* a-SiO$_2$ with an OH site density of 4.1 sites/nm², reaction [CHO2]* + MoCl5 → Cl* + [CHO2]MoCl4 at a full inhibitor layer of HCOOH (bound by HCOOH + OH* → CHO2* + H2O; 4.1 per nm²), less one molecule per cell,, A = 1.45 nm², P = 10 Pa: transition-state theory on rev-vdW-DF2//r2SCAN+rVV10 (remark: not checked against measurements; a higher saddle may lie on the way; an unconfirmed saddle; one patch of a glass that a learned potential made; the slab has a lower form; with estimated vibrations) Arrhenius activation energy at 400 °C, relative to the adsorbed state 1.18 eV, decadic logarithm of the rate coefficient in s⁻¹ for reaction out of the adsorbed state at 400 °C 3.8, common logarithm of the rate coefficient for the reverse process (per second) at 400 °C 8.7, log10 of the reaction probability per impingement at T = 400 °C -8.3